formula; space group; case; method; remark; surface energy σ [J/m^2]; measured
ScGaN2(10-10) surface; R-3m, rhombohedral; slab thickness = 4.5 Å; GGA-PBEsol; -; 2.34; -
CoPd; R-3m; (11-20) surface, 9.2 Å film; GGA-PBEsol; -; 2.09; -
211 MAX phase Nb2AlC(10-10) surface; -; slab thickness = 8.0 Å; GGA-PBEsol; -; 3.07; -
Ga5P2As3(100) surface; Imm2, orthorhombic; slab thickness = 7.9 Å; r²SCAN; -; 0.78; -
CaHfIrZn(110) surface; F-43m, cubic; slab thickness = 7.0 Å; RPBE; doubtful: it includes the strain energy of another functional's geometry; 0.98; -
GeSiO4(001) surface; P2/c, monoclinic; slab thickness = 7.0 Å; MACE-MPA-0 (machine-learned potential); -; 1.40; -
orthorhombic AgInS2(010) surface; -; slab thickness = 16.3 Å; PET-MAD-S 1.6+D3(BJ) (machine-learned potential); -; 0.53; -
MgCdSe2(11-20) surface; P3m1, trigonal; slab thickness = 6.5 Å; GGA-PBEsol; doubtful: it includes the strain energy of another functional's geometry; 0.41; -
rhombohedral LaAlO3; R-3c; (11-20) surface, 10.7 Å film; MACE-MPA-0 (machine-learned potential); -; 1.14; -
monteponite (CdO); -; (001) surface, slab thickness = 11.9 Å; MACE-MPA-0 (machine-learned potential); -; 0.52; CdO (Fm-3m): mean surface energy 0.5 J/m² (rough surface enthalpy from heat of dissolution of powder, heat of solution calorimetry)
Nb3V(100) surface; Pmma, orthorhombic; slab thickness = 4.8 Å; PET-OMat-S (machine-learned potential); -; 2.10; -
CoNiSi2; Pmn21; (100) surface, 4.8 Å film; MACE-MPA-0 (machine-learned potential); -; 2.00; -
RbNaHI(110) surface; P4mm, tetragonal; slab thickness = 12.3 Å; rSCAN; doubtful: it includes the strain energy of another functional's geometry; 0.09; -
TiW(100) surface; Cmmm, orthorhombic; slab thickness = 11.0 Å; r²SCAN; doubtful: it includes the strain energy of another functional's geometry; 2.81; -
ScInO3(0001) surface; R-3, rhombohedral; slab thickness = 14.2 Å; r²SCAN; -; 1.37; -
C14 YOs2(10-10) surface; -; slab thickness = 4.5 Å; vdW-DF; doubtful: it includes the strain energy of another functional's geometry; 2.16; -